Computed values

Calculations on interstitial Cu in C [Fd-3m] (charge -2, 1 unpaired electron) with PBEsol (remark: from a small supercell, whose images affect the defect strongly) yield a d(Cu–C) to the closest C atom of 1.72 Å, a Cu–C stretching force constant for the nearest C atom of 25.5 eV/Å², a copper–carbon separation for the 2nd to 3rd closest neighbouring carbon atoms of 1.77 Å, a Cu–C stretching force constant for the 2nd to 3rd nearest C atoms of 22.5 eV/Å², a separation between copper and its 4th closest neighboring carbon atom of 1.79 Å and a spring constant along the line from copper to the 4th closest carbon atom of 18.4 eV/Å².